Computed values

Calculations on GdScZn4 (space group No. 191) with r2SCAN meta-GGA yield a Sc quadrupolar coupling constant CQ (absolute value) of 6.67 MHz, a highest pure quadrupole resonance frequency of scandium of 1.43 MHz, a main component Vzz of the EFG tensor at Zn of 6.27 ×10²¹ V/m², a zinc electric field gradient (EFG) asymmetry parameter of 0.00, a Zn quadrupolar coupling constant CQ (absolute value) of 18.5 MHz and a highest pure quadrupole resonance frequency of zinc of 5.55 MHz. Calculations on NaPbMnO4 (space group No. 74) with r²SCAN+U yield a n(Pb 6s) per atom summed over filled states of 1.0, a barycentre of the filled part of the Pb 6s band referenced to the valence band edge Ev of -7.54 eV, a n(Pb 6p) per atom summed over filled states of 0.9, a barycentre of the filled part of the Pb 6p band referenced to the valence band edge Ev of -3.97 eV, a n(Mn 3d) per atom summed over filled states of 4.9 and a barycentre of the filled part of the Mn 3d band referenced to the valence band edge Ev of -3.58 eV. With r2SCAN meta-GGA, we obtain for EuRh2Ge2 (space group I4/mmm) a (ρλ)_max (worst transport axis) of 21.1 ×10⁻¹⁶ Ω m² and a current spin polarization of -15 %. With r²SCAN+rVV10, we obtain for C15H14BrNO (space group No. 1) a cell volume per atom of 9.7 Å^3/atom. With r2SCAN meta-GGA, we obtain for Sc2AsTe (space group R3m) a VLT (10 nm film) of 35 %, a width of the hyperbolic frequency range of 0.42 eV and a mean imaginary part of the interband dielectric function from 800 to 2500 nm of 5.9. Calculations on Cs3Sm2TbTe6 (space group No. 12) with r²SCAN+rVV10 yield a hole effective mass along the b axis of 0.38 m_0, a hole effective mass along the a axis of 0.38 m_0 and an effective hole mass along the ab-plane normal of 2.6 m_0. Calculations on LaPt2Au3 (space group No. 44) with r2SCAN meta-GGA yield an average atomic basin volume of lanthanum from Bader analysis of 19.1 Å3, an average atomic basin volume of platinum from Bader analysis of 19.2 Å3 and an average atomic basin volume of gold from Bader analysis of 19.7 Å3. Calculations on CaAuAl3 (space group No. 107) with r2SCAN meta-GGA yield an elastic constant C11 of 127 GPa, an elastic constant C12 of 36.6 GPa, an elastic constant C13 of 67.1 GPa, an elastic constant C33 of 125 GPa, an elastic constant C44 of 42.7 GPa and an elastic constant C66 of 43.4 GPa.